| crystal | space group | functional | result |
|---|---|---|---|
| Hf3Ti7Ga3Sb3 | P-62m | r2SCAN | electrons per atom (filled shells, Ga 4p) 2.7; band centre from the Fermi level (filled shells, Ga 4p) -2.37 eV; electrons per atom (filled shells, Sb 5s) 1.4; band centre from the Fermi level (filled shells, Sb 5s) -10.70 eV; electrons per atom (filled shells, Sb 5p) 3.6; band centre from the Fermi level (filled shells, Sb 5p) -4.09 eV |
| Ba1 Ir1 N1 | P4_2/mmc | r2SCAN | electrons per atom (filled shells, Ba 5p) 6.0; band centre from the Fermi level (filled shells, Ba 5p) -13.08 eV; electrons per atom (filled shells, Ir 5d) 7.7; band centre from the Fermi level (filled shells, Ir 5d) -2.38 eV; electrons per atom (filled shells, N 2p) 4.2; band centre from the Fermi level (filled shells, N 2p) -4.52 eV |
| Ga1 Rh1 Zr4 | I422 | r2SCAN | plasma frequency 3.09 eV; rms Fermi velocity 3.29 ×10⁵ m/s; resistivity times mean free path 17.9 ×10⁻¹⁶ Ω m²; lowest plasma frequency 2.24 eV; highest plasma frequency 4.31 eV; resistivity times mean free path along best axis 9.88 ×10⁻¹⁶ Ω m² |
| TiPt4Zn3 | Pmma | r2SCAN | interband ε2 (3 eV) 18; interband ε2 (5 eV) 8.2 |